Calculated properties

F diffusion away from the bulk at the Si-terminated ZrSi2(021) surface, with c < a < b, 9.8 fluorine atoms per square nanometre adsorbed (6 per cell), the most weakly bound one diffusing from its most stable site between 2.58 and 5.16 Å deep to its most stable site up to 2.58 Å deep, the others staying on the surface | rev-vdW-DF2 + harmonic transition-state theory (remark: not checked against measurements; a lower minimum on the inner side makes the barrier from there higher; the saddle leads to a state with another adatom moved) | log10 of the rate constant in s⁻¹ (200 °C) 6.5 | log10 of the rate constant in s⁻¹ (300 °C) 7.6 | log10 of the rate constant in s⁻¹ (400 °C) 8.4
reaction Ti(N(CH3)2)2Cl2* → Ti(N(CH3)2)2Cl* + Cl* on Al-terminated Al3Ti(110) precovered with 7.1 CH3 per nm², lateral cell area: 1.4 nm² | optB88-vdW//rev-vdW-DF2 (remark: the same calculation in rev-vdW-DF2 missed its lab check on clean surfaces' barriers; an adsorbed state may be short-lived; the layer has a lower arrangement that the search missed; the layer rearranges into a higher form than its reference, and a lower one may exist; the search may have missed a lower arrangement of the layer; the layer is metastable; only an estimate, as no saddle converged) | activation barrier from the adsorbed reactant 0.76 eV
amorphous Ga-Zn mixed oxide with a molar Ga-to-Zn ratio of 2:1, O atom (bonded to 1 Ga and 2 Zn; 3.21 Å from the defect) at an O vacancy holding one H (charge +1; as H on metal; the missing O was bonded to 2 Ga and 1 Zn; nearest metals Zn at 1.7 Å, Ga at 1.8 Å, Ga at 3.1 Å, Ga at 3.3 Å and Ga at 3.3 Å) | HSE06 on r2SCAN geometries (remark: such values missed their lab check; a learned potential made the glass) | quadrupole coupling C_Q of ¹⁷O -3.88 MHz
vacuum-separated Hf0.5Zr0.5O2 (101) slab containing 5 cation planes and constructed from the tetragonal structure (space group P42/nmc), indices based on a 3.6 × 3.6 × 5.2 Å unit cell, layered Hf/Zr ordering, 5 adsorbed H2O per face, 45 Å² surface cell | r2SCAN+rVV10 (remark: not checked against measurements; it may have no barrier to the lower form; only metastable) | energy relative to the bulk monoclinic (P21/c) phase and free H2O at 0 K -63.1 meV per cation | energy above the lowest structure found for this film 15 meV per cation
vacancy-compensated Tm-doped Pca2₁ HfO2, Tm on 6.25% of cation sites and vacancies on 1.56% of O sites, σ = 0, Hf30Tm2O63 SQS (one configuration), homogeneous P reversal through P4_2/nmc | HSE06 on r2SCAN+rVV10 geometries (remark: the tetragonal structure is distorted; 4f levels left out) | computed band gap (at the transition state) 5.5 eV
gaseous AlCl2(OH), name: dichloro(hydroxo)aluminium | binary-encounter-Bethe (BEB) theory on G0W0 levels//ωB97X-D3(BJ) (remark: not checked against measurements) | total electron-impact ionization cross section at 15 eV 1.11 Å² | total electron-impact ionization cross section at 20 eV 3.75 Å² | total electron-impact ionization cross section at 30 eV 7.35 Å² | total electron-impact ionization cross section at 50 eV 10.3 Å² | total electron-impact ionization cross section at 70 eV 10.9 Å² | total electron-impact ionization cross section at 100 eV 10.6 Å²
amorphous SiO2 (densified), reaction Si-O + HCl → Si-Cl + H-O of one molecule with one Si-O bond, averaged over 3 representative bonds | r2SCAN on r2SCAN+rVV10 geometries (remark: the same calculation in r2SCAN+rVV10 missed its lab check on reaction energies; the glass is a bond-switching model; at some sites the attacked bond doesn't fully break) | reaction energy (from the free gas and the empty glass, negative if favourable) 2.20 eV
SiO2 on a 4H-SiC(1-100) substrate, Si atom (bonded to 4 O at 1.57 to 1.71 Å; 3.2 Å from the defect's centre; 2.0 Å into the amorphous SiO2 from the interface) at a Si dangling bond (backed by three C) (charge +1; 0.6 Å into the 4H-SiC from the interface) in a stack | HSE06 ΔSCF (remark: atoms' shifts narrowly missed their lab check; one small model of the interface; the frozen core made Si's shifts 12% too large in test molecules) | core-level Si 2p binding-energy shift (relative to the same atom without the defect) 1.27 eV
bare InP(110) surface, reaction H2S → SH* + H* (dissociative adsorption), lateral cell area of 1.47 nm² | transition-state theory on r2SCAN+rVV10 (remark: this method missed its lab check on barriers) | log10 of the rate of crossing the barrier in s⁻¹ (from the gas at 1 Torr, per free site, 200 °C) 2.8 | log10 of the rate of crossing the barrier in s⁻¹ (from the gas at 1 Torr, per free site, 300 °C) 2.8 | log10 of the rate of crossing the barrier in s⁻¹ (from the gas at 1 Torr, per free site, 400 °C) 2.7 | log10 of the rate constant of crossing the barrier in s⁻¹ (from the adsorbed state, 100 °C) 2.4 | log10 of the rate constant of crossing the barrier in s⁻¹ (from the adsorbed state, 200 °C) 4.6 | log10 of the rate constant of crossing the barrier in s⁻¹ (from the adsorbed state, 300 °C) 6.1
zinc-blende GaSb (F-43m), Ga on Sb's site, net spin 0 μB at charge 0 and 1 μB at charge -1 | HISS (remark: the spin is unsure) | mass-weighted displacement ΔQ between the charge states (0/-1) 5.88 amu^½ Å | largest displacement of an atom between the charge states (0/-1) 0.55 Å
bare amorphous Al2O3, ligand transfer O* + NbCl5 → O-NbCl4* + Cl*, which hands Cl to a top Al atom (originally bonded to 3 O), 1.11 nm² cell | rev-vdW-DF2//r2SCAN+rVV10 (remark: not checked against measurements; one patch of a glass that a learned potential made) | reaction energy (from the separated reactants to the product) -2.06 eV
RhAl (rhodium aluminide) (Pm-3m, #221), Ge_Rh, chemical-potential range limited by precipitation of the pure elements or by vacancies forming spontaneously, without other compounds as competing phases | RPBE on r2SCAN geometries (remark: not checked against measurements) | solution energy (Rh-rich, Ge from bulk Ge) 3.33 eV | solution energy (Al-rich, Ge from bulk Ge) 1.74 eV
Mo (molybdenum) (Im-3m, #229), pair of substitutional Cu and Cl atoms on the Mo sublattice, 108 atoms in the defect-free supercell | DFT-r2SCAN (remark: not checked against measurements; only an order of magnitude, with no vibrational entropy) | log10 of the equilibrium pairing constant (the pairs' concentration over the product of the lone atoms', all per host atom, in dilute solution at 100 °C) 5.6 | log10 of the equilibrium pairing constant (the pairs' concentration over the product of the lone atoms', all per host atom, in dilute solution at 400 °C) 3.3
(Ca, Sn)-codoped GaN in the rocksalt structure (25% and 25% of cation sites, respectively), zero pressure, one Ga24Ca12Sn12N48 SQS | r2SCAN+rVV10 (remark: not checked against measurements) | lattice constant a 4.536 Å
aqueous Si-O scission with HF as the etching species (SiF3-OSiH3 cluster for SiO2), 6 added explicit waters, c(etchant) = 1 mol/L, along the associative path | ωB97M-V/SMD//B3LYP-D4 (remark: this method missed its lab check; no saddle was found, so a constrained structure stands in for it) | Gibbs energy of the first transition state relative to the separated reactants (Si-F forms, 25 °C) 31.9 kJ/mol
(010) β-Ga2O3 hydroxylated to 5.8 bridging and 5.8 terminal OH/nm², F atom (in F6Mo; bonded to Mo; one of 4 alike) of reacted MoF6 (split into F5MoO (with O from the slab, on Ga) and F (on Ga)), at a coverage of 0.73/nm² | HSE06 ΔSCF on r2SCAN+rVV10 geometries (remark: not checked against measurements; other products may be lower) | core-level F 1s binding-energy shift (relative to F bonded to Mo in gaseous MoF6) -3.44 eV
monoclinic HfO2 (P21/c), Si on Hf's site next to a vacancy of O, on the O site with 3 Hf neighbours at a mean 2.08 Å, net spin 1 μB at charge +1 and 0 μB at charge 0, in a metastable form at charge 0 | HISS (remark: one charge is never the lowest (negative U); such barriers missed their lab check, and real ones can be far lower) | classical capture barrier from the configuration-coordinate curves (electron capture at charge +1) 0.01 eV | Marcus capture barrier (electron capture at charge +1) 0.00 eV
polar orthorhombic ZrO2 (space group Pca2_1) with 3.12% of the cations replaced by Ga and 3.12% by V, zero pressure, one Zr30GaVO64 SQS | DFT-HSE06 (remark: not checked against measurements) | Hill bulk modulus 183 GPa | Hill shear modulus 90 GPa
NaCl (table salt) (Fm-3m, #225), (100) cleavage, interlayer spacing 2.80 Å at the cut, mixed Na/Cl termination on both faces | DFT-r2SCAN | rigid separation energy (at a rigid opening of 0.39 Å) 0.091 J/m²
isolated Rh adatom at an Ti-alloyed A-type step edge on Rh(111) (Ti in alternate edge sites) | RPBE (remark: the same calculation in r2SCAN+rVV10 missed its lab check on barriers; relaxed in another spin state, of nearly the same energy; the added element's arrangement is assumed) | hopping barrier on the upper terrace 0.214 eV | Ehrlich-Schwoebel barrier by a hop (descent saddle less terrace saddle) -0.121 eV | Ehrlich-Schwoebel barrier by exchange (descent saddle less terrace saddle) -0.625 eV
GaSb:Cd (F-43m, [Cd] = 1.1×10²¹ cm⁻³, 6.25% of the Ga sublattice), neutral dopants in a periodic supercell, lattice constants fixed at the undoped r2SCAN+rVV10 values, without SOC | TASK on r2SCAN geometries (remark: not checked against measurements) | number of free holes per dopant 1
HfF4 in amorphous form, reaction Hf* + 4 F* + 2 H(Me2amd)(g) → Hf vacancy + HfF2(Me2amd)2(g) + 2 HF(g) (Me2amd = N,N'-dimethylacetamidinate) at a top Hf atom (originally bonded to 6 F), A = 1.39 nm² per surface cell | r2SCAN+rVV10 (remark: this method missed its lab check on which materials etch; one site of one small amorphous model) | overall reaction energy per atom removed 3.64 eV
hydroxylated hexagonal La2O3(0001), with 10.0 OH per nm², surface O atom (bonded to H and La, and to Hf of the adsorbate; donating an H bond to O; 0.2 Å above the adsorbate-free surface's top heavy atom) beside the adsorbed product of the step O-Hf(C5H5)(NMe2)2* + H2O → O-Hf(C5H5)(NMe2)(OH)* + HNMe2 (earlier: HfCp(NMe2)3 binds at O-H and loses NMe2 as HNMe2), coverage 0.83 per nm² | r2SCAN+rVV10 (remark: one of several forms of this termination; the surface is metastable, as it has a lower form; the product may have lower forms) | bond length O-H 0.97 Å | bond length O-La 2.52 Å | bond length O-Hf (to the adsorbate) 2.14 Å | hydrogen-bond length from H to its acceptor (donated to O) 1.96 Å
V_O–H complex near the a-ZrO2/a-SiO2 interface, in the amorphous ZrO2, 1.2 Å away from interface 1 | DFT-r2SCAN (remark: one site in one model; the passivant doesn't stay bonded at the defect; its depth differs with its charge; this method missed its lab check) | O-H bond length (charge state +3) 0.987 Å | harmonic O-H stretch wavenumber (charge state +3) 3280 cm-1 | anharmonic O-H stretch wavenumber (charge state +3) 2952 cm-1 | harmonic O-D stretch wavenumber (charge state +3) 2388 cm-1 | anharmonic O-D stretch wavenumber (charge state +3) 2217 cm-1
AsH3 on the GaN(0001) surface with 3/4 ML OH and 1/4 ML H2O on the top Ga atoms, non-dissociative adsorption, θ = 0.95 nm⁻² | r2SCAN+rVV10 (remark: not checked against measurements; the slab has an unscreened polarization field; the surface is metastable, as it has a lower form) | adsorption energy (negative if bound) -0.22 eV
bare RuAl(110) surface, ordered monolayer of the amine C18H39N (R-NH2 → RNH2*, R = octadecyl), packing density 3.19 molecules/nm², 2 per supercell | r2SCAN+rVV10 on rev-vdW-DF2 geometries (remark: this kind of calculation missed its lab check; r2SCAN+rVV10's magnetism here may be an artefact; such changes were mostly too negative) | change in work function on coating -2.38 eV
SiO2 on Si0.75Ge0.25(001) pseudomorphic to Si, Si atom (bonded to 3 Si at 2.35 to 2.54 Å; 2.1 Å from the defect's centre; 6.2 Å into the Si0.75Ge0.25 from the interface) at a Ge vacancy (charge 0; 7.7 Å into the Si0.75Ge0.25 from the interface) in a stack | DFT-HSE06 (remark: one small model of the interface; the alloy is an ordered stand-in) | intrinsic-atomic-orbital (IAO) charge of Si (ground state) 0.01 e
Ni(CH3N(CH2)CH2CH2N(CH3)CH3)(ads) on NiAl(100) with outermost Al layer | rev-vdW-DF2 | Ni-N bond length within the adsorbate 2.04 Å
near-interfacial As-centered dangling bond (back-bond atoms: 2 Ga) in Al2O3-covered, As-terminated GaAs(001), 0.7 Å into the GaAs from interface 1, the upper As-terminated (001) face of GaAs against Al2O3, total charge 0, reaction: among the atoms of As• + NH3, a step that breaks As-As, Al-N and N-H and forms As-N, As-H and Al-N | LC-ωPBE (remark: one path at one site in one model; a more direct path may be much lower; the dangling bond's spin starts on another atom; more than one step, with one saddle converged; not checked against measurements) | forward barrier 2.91 eV | reverse barrier 2.14 eV
amorphous InGaZnO4 with 6.9 × 10¹⁴ OH groups/cm², reaction OH* + EtSH → SEt* + H2O (surface group's replacement), lateral cell size 1.16 nm² | transition-state theory on HSE06-D3(BJ)//r2SCAN+rVV10 (remark: not checked against measurements; one patch of a glass that a learned potential made) | log10 of the rate of crossing the barrier in s⁻¹ (from the gas at 1 Torr, per free site, 300 °C) 4.3 | log10 of the rate of crossing the barrier in s⁻¹ (from the gas at 1 Torr, per free site, 400 °C) 3.7 | log10 of the rate constant of crossing the barrier in s⁻¹ (from the adsorbed state, 100 °C) 9.4 | log10 of the rate constant of crossing the barrier in s⁻¹ (from the adsorbed state, 200 °C) 10.0 | log10 of the rate constant of crossing the barrier in s⁻¹ (from the adsorbed state, 300 °C) 10.4 | log10 of the rate constant of crossing the barrier in s⁻¹ (from the adsorbed state, 400 °C) 10.6
amorphous mixed oxide of indium, gallium and zinc in the atomic proportions 1:3:2, nearest metal to an H on metal at an O vacancy holding two H (charge +2) | HSE06 ΔSCF on r2SCAN geometries (remark: not checked against measurements; a learned potential made the glass; some sites include a lasting rearrangement of the glass) | scatter (1σ) of the core-level Ga 2p binding-energy shift (over 7 sites where that is Ga) 0.44 eV
isolated N atom adsorbed on the bare (101) facet of anatase TiO2 | transition-state theory on PBEsol with r2SCAN+rVV10's prefactor (remark: the same calculation in r2SCAN+rVV10 missed its lab check on barriers) | rate per path of hopping in the second easiest direction (25 °C) 1.2e-32 s⁻¹ | rate per path of hopping in the second easiest direction (100 °C) 1.5e-23 s⁻¹ | rate per path of hopping in the second easiest direction (250 °C) 3.6e-13 s⁻¹ | rate per path of hopping in the second easiest direction (400 °C) 2.1e-07 s⁻¹